Calculated properties

Within PBEsol+DMFT, PtSnMoS6 (space group P3m1) is found to have a maximum dynamically screened moment of a d shell in the paramagnetic state of 0.343 μB, a max. instantaneous d moment of 1.888 μB and a mass enhancement m*/m of 1.318.
Sb2 Se2 Te1 (space group R3m) (+0.75% shear strain between [11-20] and [1-100]) was studied in B1WC, where its computed E_g equals 0.85 eV.
C8H10N2Se6 (space group P1) was studied in rVV10, where its mean atomic volume equals 13.7 Å^3/atom.
the vanadium nickel silicide VNiSi (space group Pnma) (+1.2% uniaxial strain along [001]) was studied in PBEsol, where its mean atomic volume equals 11.9 Å^3/atom.
Within PBEsol, S4 Te4 V1 W3 (space group P3m1) (remark: doubtful: it includes the strain energy of another functional's geometry) is found to have a formation energy of -0.34 eV/atom.
Within PBEsol+SOC, the chromium palladium telluride Cr2PdTe6 (space group P-31m) (at 2 GPa) is found to have a density of states N(E) averaged over approximately E_F ± 0.2 eV of 0.436 states/eV per atom, a largest on-site spin moment of 2.618 μB and a maximum absolute site-resolved orbital moment m_orb of 0.014 μB.
Ag3 As1 S3 Te1 (space group R3m) was studied in HSE06, where its computed min. direct gap equals 1.345 eV.
C2H4N2S2 (space group P21/c) (at 1 GPa) was studied in r2SCAN+D3(BJ), where its lattice parameter a equals 3.782 Å, its length of lattice vector b equals 7.584 Å, its lattice parameter c equals 8.170 Å, its ρ_calc equals 1.761 g/cm3, its average nearest-neighbour interatomic distance equals 1.178 Å and its min. N–1NN distance equals 1.031 Å.